Simulation summary

Task: estimate the r2SCAN meta-GGA result for a Cd-on-Ga substitution adjacent to an Al-on-Ga substitution in GaN (gallium nitride) (charge -1, atom: N with 1 Al at 1.84 Å, 2 Ga at 1.90 to 1.91 Å and 1 Cd at 2.19 Å, 1.8 Å from the defect).
Answer: N Bader charge q (ground state) -1.79 e and shift in the QTAIM atomic charge of N from its value in the defect-free crystal -0.18 e